Computed values

| formula | space group | system | functional | remark | surface energy [J/m2] |
|---|---|---|---|---|---|
| Li₄Ca₄Si₂S₅(0001) surface | R3̄m | - | r2SCAN | - | 0.4 |
| Li₂CaGeO₄(001) surface | I4̄2m | alternative termination | r2SCAN | may be polar | 2.1 |
| rhombohedral perovskite KNbO₃(123̄2) surface | - | - | r2SCAN | - | 1.0 |
| MnNi₂(221̄) surface | C2/m | - | r2SCAN | - | 2.1 |
| Tl₂GeO₃(310) surface | Cmc2₁ | - | r2SCAN | - | 0.1 |
| InAlAs₂(101) surface | P4̄m2 | - | r2SCAN | may be polar | 0.8 |
| Ru₂Ir₂Si₃As(100) surface | P2₁/c | - | r2SCAN | - | 1.3 |
| NiIr₃Pt₃Au₃(0001) surface | R3̄m | - | r2SCAN | - | 1.0 |
| TiW7 | P4/mmm | (101) surface | r2SCAN | - | 3.7 |
| Cs₄TiO₄(112) surface | P4₂/nmc | - | r2SCAN | - | 0.2 |
| Tl₃CdICl₄(113) surface | C2/m | - | r²SCAN+rVV10 | - | 0.2 |
| RhGeP(100) surface | Pmn2₁ | - | r2SCAN | - | 1.4 |
| TiGaAlGe(112) surface | P4/nmm | - | LDA | - | 1.1 |
| half-Heusler LiMgSb(111) surface | - | - | r²SCAN+rVV10 | perhaps lowered by a distortion | 0.1 |
| Tl3ZnCl5 | I4/mcm | (111) surface | r²SCAN+rVV10 | - | 0.3 |
| Be2SiS2Br4 | Ibam | (130) surface | r2SCAN | - | 0.0 |
| Ti₃TaN₂(100) surface | Cmcm | - | r2SCAN | - | 2.5 |
| ZrVZn4 | P63mc | (20-21) surface | r2SCAN | - | 1.7 |
| RbPb₁₂MoS₁₄(022̄1) surface | R3̄ | - | r²SCAN+rVV10 | - | 0.5 |
| ZnBeScAlO₅(011) surface | Pbam | - | r2SCAN | - | 1.5 |
| Be2InTaN4 | I-42m | (110) surface | r²SCAN+rVV10 | may be polar | 2.3 |
| GdInO3 | P63cm | (10-10) surface | r2SCAN | - | 1.2 |
| Zr₁₃Hg₆N₈(0001) surface | R3̄m | - | r2SCAN | - | 0.8 |
| Ca₈Ga₁₂O₂₅(O₂) | Cmm2 | (100) surface plane | r2SCAN | - | 1.2 |